Simulation summary

A Si monovacancy (V_Si) in Ru2Si [Pnma] was studied in PBEsol + dilute-defect thermodynamics (remark: the same calculation in r2SCAN missed its lab check on diffusion in compounds), where its apparent activation energy of defect formation at 300 °C in the perfectly stoichiometric compound equals 2.93 eV, its E_f^eff (300 °C, 0.2 at.% excess Ru) equals 2.24 eV and its E_f^eff (300 °C, 0.2 at.% excess Si) equals 3.62 eV.
gaseous AlMe(OSiMe3) (name: methyl(trimethylsiloxo)aluminium) was studied in ωB97X-D3(BJ), where its Hirshfeld charge q(Al) equals 0.43 e, its methyl ligand Hirshfeld charge q(Me) equals -0.16 e, its Hirshfeld charge on the trimethylsiloxo ligand equals -0.27 e, its Hirshfeld spin population on the Al atom equals 0.77, its Hirshfeld spin population on the methyl ligand equals 0.15 and its Hirshfeld spin population on the trimethylsiloxo ligand equals 0.08.
the gas-phase ligand exchange MoO2F2 + Si2H6 → MoH(O)2F + SiH3SiH2F was studied in CCSD(T)//ωB97X-D3(BJ) (remark: not checked against measurements), where its reaction enthalpy ΔHr (298 K) equals 2.5 kJ/mol.
A Ga atom (with a share of the trapped electrons; neighbours O at 1.86, 1.96, 2.01 and 2.14 Å; nearest metal In at 2.91 Å; 1.93 Å from the defect) at an O vacancy (charge 0; the missing O was bonded to 1 In and 3 Ga; nearest metals In at 1.8 Å, Ga at 1.9 Å, Ga at 2.3 Å, Ga at 2.3 Å and Ga at 3.2 Å) in amorphous ternary oxide containing indium and gallium in a mole ratio of 1 to 2 was studied in r²SCAN (remark: such values missed their lab check; a learned potential made the glass), where its ⁷¹Ga quadrupole coupling constant (C_Q) equals -17.9 MHz and its ηQ equals 0.67.
Within optB88-vdW//r2SCAN+rVV10, the reaction [C5H14NSi]* + Hf(OtBu)4 → OtBu* + [C5H14NSi]Hf(OtBu)3* (Hf(OtBu)4 = tetrakis(tert-butoxo)hafnium) at a full inhibitor layer of (dimethylamino)trimethylsilane (bound by SiMe3(NMe2) → SiC5H14N* + ½ H2; 2.0 per nm²) on W(110) (clean surface) (1.48 nm² cell) (remark: not checked against measurements; from a constrained structure, not a true saddle) is found to have a transition-state energy relative to the separated reactants of 2.00 eV and a ΔE‡ (from the adsorbed state) of 3.08 eV.
A N monovacancy (V_N) in hexagonal boron nitride (at the measured lattice, charge 0, spin 1/2, about Cs symmetry, nucleus: N with 3 B at 1.44 to 1.45 Å, 4.38 Å from the atom with the most spin, mean of 2 alike) was studied in DD-PBE0 on HSE06 geometries, where its ¹⁴N isotropic hyperfine coupling constant equals 1.59 MHz, its ¹⁴N anisotropic hyperfine constant b (A∥ = a + 2b) equals 0.43 MHz, its ¹⁴N nuclear quadrupole coupling constant equals -0.10 MHz and its N↑ − N↓ in the atom's Voronoi cell equals 0.009 electrons.
the Si–N scission reaction between F⁻ and a water-solvated silicon nitride cluster (Si(OH)3-NH2) (1 further explicit water, etchant at 1 mol/L, associative path) was studied in LC-ωPBE-D3(BJ)/SMD//B3LYP-D4 (remark: this method missed its lab check; the change with temperature is unreliable; with so few waters the separated reactants lie too high, so the etchant seems too reactive; ωB97M-V's Si-N barriers are far below those from measured etch rates), where its common logarithm of the transition-state theory (TST) rate per bond per second in 1 molar etchant at 80 °C equals 8.6.
polar orthorhombic (Pca21) Hf0.5Zr0.5O2 with Ce on 18.8% of the cation sites (stress-free, one quasi-random Hf13Zr13Ce6O64 cell, uniform polarization reversal through the tetragonal structure) was studied in r²SCAN (remark: not checked against measurements), where its energy barrier to polarisation reversal, ΔEb equals 25.8 meV per formula unit, its energy of the switched state referenced to the as-built state, dopants staying on the same sites equals 2.1 meV per formula unit and its half of the polarisation reversal 2P_s along the c-axis equals 42.8 μC/cm2.
An H atom (nearest O at 0.996 and 2.70 Å; its O has Ga at 1.91 Å (which has 5 O), Ga at 2.02 Å (6 O), Ga at 2.33 Å (5 O)) at interstitial H (charge 0; as a hydroxyl; nearest metals Ga at 2.1 Å, Ga at 2.5 Å, Ga at 2.6 Å, Ga at 3.0 Å and Ga at 3.0 Å) in amorphous Ga2O3 was studied in r²SCAN (remark: a learned potential made the glass; it may ionize in a larger cell; this form is never the stable one in HSE06), where its local s spin magnetization inside the PAW sphere equals 0.001 electrons.
Within HISS, the V_O-2H complex in a-InZnO with In:Zn = 1:5 (mean over sites, Fermi level at the conduction band minimum, against ½O2 and ½H2) (remark: a learned potential made the glass; not checked against measurements) is found to have a formation energy in charge state +2 of 3.05 eV and a formation energy in charge state 0 of 3.33 eV.
H2F3⁻-mediated Si–N bond breaking in the Si(NH2)3-N(SiH3)2 cluster model of silicon nitride in water (3 further explicit waters, etchant at 1 mol/L, associative path) was studied in r2SCAN-D4/SMD//B3LYP-D4 (remark: this method missed its lab check; in ωB97M-V/SMD it lies below a neighboring minimum, so is no barrier from that side), where its G(TS2) − G(separated reactants) for H transfer at 25 °C equals -11.4 kJ/mol.
Within optB88-vdW//rev-vdW-DF2, the reaction Ru(C6H6)(chd)* → Ru(cyclo[CH2CHCHCHCHCH])(C6H6)* + H* on Ru(0001) precovered with 7.5 O per nm² (1.59 nm² cell, chd: 1,3-cyclohexadiene) (remark: the same calculation in rev-vdW-DF2 missed its lab check on clean surfaces' barriers) is found to have a transition-state energy relative to the adsorbed reactant of 1.13 eV and an ETS(covered) − ETS(clean), both relative to the gas phase of 0.25 eV.
Within PBE0-D3(BJ)//ωB97X-D3(BJ), AlH(CH3)2 + SiH2Cl2 → AlH2(CH3) + SiHCl2CH3 (gas-phase ligand exchange) (remark: not checked against measurements) is found to have a reaction enthalpy ΔHr (298 K) of -15.4 kJ/mol.
La substituting for Hf at a (011)-oriented head-to-tail 90° domain wall in ferroelectric orthorhombic HfO2 (Pca21) (a twin that exchanges b and c, by the operation (a,c,b), charge -1, defect at (0, 0, 0) of the non-polar parent's cell, one defect per 74 Å² of wall, wall moving with oxygen staying in its cation tetrahedron) was studied in LDA on r2SCAN+rVV10 geometries (remark: not checked against measurements; the periodic cell distorts the wall's potential step; the wall slides freely from some places; uncorrected for its images' field, which can attract the wall), where its overall energy barrier for the domain wall to pass the defect, easier direction equals 0.323 eV and its maximum cumulative energy rise as the domain wall passes the defect, harder direction equals 0.507 eV.
Within r2SCAN+rVV10, the etch step (*N)2(*NH)Si(OCH3) + HF(g) → (*N)2SiF(OCH3)···*NH2 (HF adding across the Si-N back bond (to *NH)) on (0001) face of beta-Si3N4 carrying 6.0 NH2 and 6.0 NH groups per square nanometer (1.50 nm² cell) (remark: this method missed its lab check on barriers) is found to have an intrinsic activation barrier (referenced to the adsorbed reactants) of 1.36 eV, a transition-state energy relative to the separated reactants of 0.59 eV and a reverse barrier of 0.28 eV.
A Zn atom (neighbours O at 1.85, 1.89 and 1.93 Å; nearest metal Ga at 3.00 Å; 3.32 Å from the defect) at an O vacancy (charge +2; the missing O was bonded to 1 Ga and 2 Zn; nearest metals Zn at 1.9 Å, Ga at 2.1 Å, Zn at 2.6 Å, Zn at 2.8 Å and Zn at 3.3 Å) in amorphous InGaZnO4 was studied in r²SCAN (remark: such values missed their lab check; a learned potential made the glass), where its C_Q(⁶⁷Zn) equals 46.0 MHz and its ηQ equals 0.46.